Compound & Symmetry & Case & Functional & Remark & Result \\
\hline
hafnium vanadium oxide (HfVO$_4$) & P2/c & neutral O monovacancy (4-fold site), 24-atom cell & DFT-r2SCAN & - & total spin moment m$_s$ of the cell 4.057 μB; maximum local spin moment 1.075 μB \\
ZrTiCu intermetallic & - & (110) thin film, about 9 Å thick, with Ag for the outermost Cu & PBEsol+DMFT & - & maximum PM-phase persistent d-shell moment 0.571 μB; highest instantaneous on-site magnetic moment of the d electrons 1.760 μB; m*/m$_{band}$ 1.215 \\
alpha-MnMoO4 & C2/m & Co substituting for Mn (site 2 of 2), 1 in 4 & r2SCAN+rVV10 & not the ground state & energy of substitution 1.99 eV \\
calcium ruthenium copper silicide (CaRuCuSi$_2$) & - & (100) thin film, about 8 Å thick & MGGAC & - & DOS within ~0.2 eV of E$_F$ 0.555 states/eV per atom \\
chalcopyrite zinc silicon arsenide & - & Ge-on-Si substitution, 1 in 8 & MACE-MPA-0 (machine-learned potential) & - & energy of substitution 0.14 eV \\
Ni$_2$LaSbN & Cmcm & - & r2SCAN+rVV10 & - & ΔH$_f$ -0.75 eV/atom \\
lanthanum yttrium oxide (LaY$_3$O$_6$) & R3 & neutral Y monovacancy (site 3 of 3), 70-atom cell & r2SCAN+rVV10 & - & total spin moment m$_s$ of the cell 3 μB; maximum local spin moment 0.631 μB \\
sodium lithium rhodium hydride (Na$_2$LiRhH$_6$) & Fm$\bar{3}$m & (110)-oriented surface, 5.1 Å film & HSEsol & - & valence band maximum below the vacuum level 6.00 eV \\
Ge3N4 & P31c & - & r2SCAN+rVV10 & - & calculated largest spacing between adjacent energy levels near the Fermi level 2.740 eV; calculated E$_{gap}$ (HOMO-LUMO) 2.740 eV \\
1T-tantalum carbosulfide & - & - & TM & doubtful: it includes the strain energy of another functional's geometry & ΔH$_f$ -1.05 eV/atom \\
Sc2HfN3 & P-3m1 & neutral C interstitial, 24-atom cell, from the pure elements & SCAN & doubtful: it includes the strain energy of another functional's geometry & E$_{form}$ 5.15 eV \\
barium palladium telluride (BaPdTe) & - & (110) thin film, about 11 Å thick (on the ordered crystal's own axes) & HISS & - & valence band maximum below the vacuum level 3.86 eV \\
La$_3$Ru$_2$Zn$_9$ intermetallic & C2/m & neutral La interstitial, 28-atom cell & DFT-PBEsol & - & DOS within ~0.4 eV of E$_F$ 0.638 states/eV per atom \\
Ba2HgAsBi & Cmc21 & (100) surface, 4.8 Å film & DFT-r2SCAN & - & electron affinity (EA) 1.66 eV \\
HfH$_2$Se$_2$ & C2/m & (110)-oriented surface, 13.2 Å film & mBEEF & - & calculated minimum direct band gap 1.475 eV \\
ZrMo3S7Te & P3m1 & neutral Mo vacancy (site 3 of 3), 36-atom cell & HSE06+D3(BJ) & - & DOS within ~0.4 eV of E$_F$ 0.160 states/eV per atom \\